First-principles data

| Crystal | Space group | Case | Theory | Remark | Result | experiment |
|---|---|---|---|---|---|---|
| orthorhombic SnSi<sub>3</sub>C<sub>4</sub> | Amm2 | uniaxially strained by -1.6% along [100] | HSE06@PBE | - | calculated smallest direct gap 2.026 eV | - |
| monoclinic AlScHf<sub>2</sub>O<sub>7</sub> | C2 | - | RPBE | doubtful: it includes the strain energy of another functional's geometry | energy of formation -3.1 eV/atom | - |
| orthorhombic Mn | Fmmm | - | LAK | - | density of states within about 0.4 eV of the Fermi level 1.070 states/eV per atom; largest spin moment on one atom 3.051 μB | Mn (γ): ordered moment 2.3 μB (for Mn, antiferromagnetic state) |
| hexagonal GaBNAs | P-6m2 | - | HSE06@PBE | - | calculated smallest direct gap 1.218 eV | - |
| tetragonal Ba<sub>2</sub>GaTaO<sub>6</sub> | P4/mmm | - | PBE+rVV10L | - | hole mass (harmonic mean over directions) 1.432 m_e | - |
| trigonal Cd<sub>3</sub>HgZn<sub>2</sub>Te<sub>6</sub> | P3m1 | at a pressure of 4.5 GPa | GGA-PBEsol | - | calculated band gap 0.4 eV | - |
| orthorhombic LuVIn | Fmm2 | - | LDA | - | net moment 0.0 μB/atom | - |
| orthorhombic MgZrO<sub>3</sub> | Pnma | - | GGA-PBE | - | mean electron mass 1.07 m_e | - |
| cubic Ru<sub>3</sub>Rh | Pm-3m | +1% biaxial strain parallel to (110) | GGA-PBE | - | lowest optical phonon at the zone centre (negative if imaginary) 97.11 cm⁻¹ | - |
| tetragonal VN | P4/nmm | at a pressure of 4 GPa | r²SCAN | - | density of states at the Fermi level 0.742 states/eV per atom; mean Fermi velocity 4.595 10⁵ m/s | - |
| monoclinic Fe<sub>2</sub>Co<sub>2</sub>Pd<sub>3</sub>Ni | P2/m | +0.8% biaxial strain parallel to (001) | GGA-PBE | - | longest distance from Co to its first shell of neighbours 2.716 Å; strain normal to the (001) plane -0.493 % | - |
| orthorhombic ZrTiSi<sub>2</sub> | Pmn2<sub>1</sub> | uniaxial [001] strain of -3%, laterally clamped | PET-MAD-S 1.6 (machine-learned potential) | - | energy relative to the unstrained cell 13.74 meV/atom; uniaxial stress, positive in tension -9.224 GPa | - |